First-principles data

* (010)-oriented Y2GeAs surface [Cmcm, orthorhombic]: r²SCAN E_vac − EF 3.84 eV
* La4As3Se [I4/mmm]: r2SCAN+rVV10 bulk modulus K 74 GPa
* intermetallic Sc3CuGa2 [Cmcm, orthorhombic]: r²SCAN crystal density 4.96 g/cm³, decomposition energy (negative if stable) 62 meV atom⁻¹, cohesive energy Ec 4.12 eV/atom, D(EF) 0.65 per eV per atom
* NaCl-type ThGe: r2SCAN+rVV10 crystal density 9.04 g/cm³, decomposition energy (negative if stable) -134 meV atom⁻¹, cohesive energy Ec 6.11 eV/atom, D(EF) 0.24 per eV per atom [measured: density 9.15 g/cm³ (NaCl type, pycnometry)]
* scandium indium telluride (ScInTe3) [Cmc21, orthorhombic]: vdW-DF-cx magnetic moment per atom 0.00 μB per atom
* sodium rhenium selenide (Na2Re3Se6) [C2/c, monoclinic]: r2SCAN+rVV10 crystal density 7.30 g/cm³, decomposition energy (negative if stable) -51 meV atom⁻¹, cohesive energy Ec 4.57 eV/atom
* scandium tantalum tungsten oxide (Sc7TaW12O48) [P1, triclinic]: HSE calculated smallest direct band-gap energy Eg,dir 0.62 eV
* Zr5N4 [P-3m1], (10-14) surface: r²SCAN E_vac − EF 2.55 eV
* BaZrO3 (barium zirconium oxide) [I4/mcm, tetragonal]: the study of doping limits (r2SCAN, against HSE06's band edges) E_CBM − E_pin for n-type doping -0.67 eV, p-type pinning level E_pin − E_VBM 0.89 eV
* Chevrel-phase lanthanum molybdenum sulfide: r²SCAN shear modulus of elasticity 46 GPa, modulus of elasticity 117 GPa
* Ta44CrB90 [C2/m]: r²SCAN crystal density 12.15 g/cm³, decomposition energy (negative if stable) 63 meV atom⁻¹, cohesive energy Ec 7.42 eV/atom, D(EF) 0.30 per eV per atom
* strontium lanthanum oxide (Sr3La4O9) [Cc, monoclinic]: r²SCAN magnetic moment per atom 0.00 μB per atom
* Sc3Sb2Te [P-3m1, trigonal]: r²SCAN calculated band gap Eg 0.00 eV
* Zn5Te4Se [P3m1], P on Se's site: r2SCAN+rVV10, against HSE06's band edges donor depth below Ec 1.41 eV, acceptor transition level relative to the valence band maximum 0.10 eV, ionization energy of the deepest defect level, measured from the nearer band edge 0.10 eV
* NiLi2OF2 [P4/nmm, tetragonal]: r2SCAN+rVV10 bulk modulus K 118 GPa
* ScMoN2 [R-3m]: r²SCAN shear modulus of elasticity 170 GPa, modulus of elasticity 416 GPa
* magnesium rhodium silicide (Mg2Rh3Si) [Cmmm, orthorhombic]: r²SCAN volume per atom 13.8 A^3/atom
* intermetallic Ni2MnGa [I4/mmm, tetragonal]: r2SCAN+rVV10 volume per atom 11.8 A^3/atom
* intermetallic Co2TiSn [P4/mmm, tetragonal]: r²SCAN bulk modulus K 148 GPa
* In2AgAsTe2 [I-4m2, tetragonal]: the study of doping limits (r2SCAN, against HSE06's band edges) E_CBM − E_pin for n-type doping -0.329 eV, p-type pinning level E_pin − E_VBM 0.09 eV
* (010)-oriented SnZnAg2TeS3 surface [Cm, monoclinic]: the study of adsorption in HSE06+D4 (starting from r2SCAN+rVV10's structures) ΔE_ads(CO) at the HSE06-D4 level -0.52 eV
* cesium lanthanum telluride (CsLaTe2) [R-3m, rhombohedral]: HSE calculated band gap Eg 2.21 eV
* La3Mg7Ir4 [C2/m]: r²SCAN volume per atom 21.5 A^3/atom
* Sn3MnAg8Te4S8 [Fmm2, orthorhombic]: r2SCAN+rVV10 crystal density 5.43 g/cm³, decomposition energy (negative if stable) 112 meV atom⁻¹, cohesive energy Ec 3.31 eV/atom, D(EF) 0.13 per eV per atom